With harmonic transition-state theory on optB88-vdW//rev-vdW-DF2, we obtain for the dissociation step *CH₃NCH → *CH₃N + *CH on the (0001) facet of Co (remark: the same calculation in rev-vdW-DF2 missed its lab check on barriers; the barrier may be too low, as DFT didn't follow the whole path) a log10 of the forward rate constant in s⁻¹ at 200 °C of 3.7, a log10 of the forward rate constant in s⁻¹ at 300 °C of 5.4, a log10 of the forward rate constant in s⁻¹ at 400 °C of 6.5 and a log10 of the reverse rate constant in s⁻¹ at 300 °C, per site at unit coverages of 1.2.
With harmonic transition-state theory on rev-vdW-DF2, we obtain for CH₃CH* → CH₂CH* + H* on Al/Rh-terminated RhAl(110) (remark: this method missed its lab check on barriers) a log10 of the forward rate constant in s⁻¹ at 200 °C of 8.7, a log10 of the forward rate constant in s⁻¹ at 300 °C of 9.4, a log10 of the forward rate constant in s⁻¹ at 400 °C of 9.9 and a log10 of the reverse rate constant in s⁻¹ at 300 °C, per site at unit coverages of 5.7.
Calculations on the H-elimination step cyclo[C(CHCH₃)CHCH(O)CHCH]* → cyclo[C(CCH₃)CHCH(O)CHCH]* + H* on an Ru(101̄1) slab with harmonic transition-state theory on r2SCAN+rVV10//rev-vdW-DF2 (remark: the same calculation in rev-vdW-DF2 missed its lab check on barriers) yield a log10 of the forward rate constant in s⁻¹ at 200 °C of 9.5, a log10 of the forward rate constant in s⁻¹ at 300 °C of 10.2, a log10 of the forward rate constant in s⁻¹ at 400 °C of 10.6 and a log10 of the reverse rate constant in s⁻¹ at 300 °C, per site at unit coverages of 6.6.
With harmonic transition-state theory on rev-vdW-DF2, we obtain for the reaction Rh(CH3NC(CH2)NCH3)* → Rh* + CH3NC(CH2)NCH3* on Si-terminated MnP-type RhSi(011) (axes b < a < c) (remark: this method missed its lab check on barriers; no saddle was found on the path) a log10 of the forward rate constant in s⁻¹ at 200 °C of 2.1, a log10 of the forward rate constant in s⁻¹ at 300 °C of 4.3, a log10 of the forward rate constant in s⁻¹ at 400 °C of 5.9 and a log10 of the reverse rate constant in s⁻¹ at 300 °C, per site at unit coverages of 9.9.
With harmonic transition-state theory on r2SCAN+rVV10//rev-vdW-DF2, we obtain for the reaction Ni(CH3N(CH3)CH2C(CH3)O)(dmap)* → Ni(dmap)* + CH3N(CH3)CH2C(CH3)O* on Ni/Si-terminated NiSi(111) (dmap: 1-dimethylamino-2-propoxide) (remark: the same calculation in rev-vdW-DF2 missed its lab check on barriers; the saddle has no imaginary mode on a rigid slab; the surface itself rearranges; further bonds break past the saddle) a log10 of the forward rate constant in s⁻¹ at 200 °C of 9.7, a log10 of the forward rate constant in s⁻¹ at 300 °C of 10.4, a log10 of the forward rate constant in s⁻¹ at 400 °C of 10.9 and a log10 of the reverse rate constant in s⁻¹ at 300 °C, per site at unit coverages of -7.9.
Calculations on the Langmuir–Hinshelwood step NH₃* + O* → NH₂* + OH* on the (111) surface of Ir precovered with 7.8 O per nm² (1.03 nm² cell) with harmonic transition-state theory on r2SCAN+rVV10//rev-vdW-DF2 (remark: the same calculation in rev-vdW-DF2 missed its lab check on clean surfaces' barriers) yield a log10 of the forward reaction rate per site in s⁻¹ at unit coverages and 200 °C of 4.6, a log10 of the forward reaction rate per site in s⁻¹ at unit coverages and 300 °C of 6.2, a log10 of the forward reaction rate per site in s⁻¹ at unit coverages and 400 °C of 7.3 and a log10 of the reverse rate constant in s⁻¹ at 300 °C, per site at unit coverages of 13.1.
Calculations on the reaction Mo(N(CH3)2)* → Mo* + N(CH3)2* on Mo(321) with harmonic transition-state theory on optB88-vdW//rev-vdW-DF2 (remark: the same calculation in rev-vdW-DF2 missed its lab check on barriers) yield a log10 of the forward rate constant in s⁻¹ at 200 °C of 9.0, a log10 of the forward rate constant in s⁻¹ at 300 °C of 9.7, a log10 of the forward rate constant in s⁻¹ at 400 °C of 10.1 and a log10 of the reverse rate constant in s⁻¹ at 300 °C, per site at unit coverages of 6.3.
With harmonic transition-state theory on optB88-vdW//rev-vdW-DF2, we obtain for the elementary step C₂H₂_ad → 2 CH_ad on Rh(111) with a C precoverage of 4.0 × 10¹⁴ atoms/cm² (1.01 nm² cell) (remark: the same calculation in rev-vdW-DF2 missed its lab check on clean surfaces' barriers; the barrier may be far too high, as the top wasn't joined to the reactant; no saddle, as the path falls straight to the products) a log10 of the forward rate constant in s⁻¹ at 200 °C of 5.2, a log10 of the forward rate constant in s⁻¹ at 300 °C of 6.5, a log10 of the forward rate constant in s⁻¹ at 400 °C of 7.4 and a log10 of the reverse rate constant in s⁻¹ at 300 °C, per site at unit coverages of 4.8.